Simulation summary

With GGA-PBEsol, we obtain for Li3Ag (Pm-3m) an average volume per atom of 16.4 A^3/atom.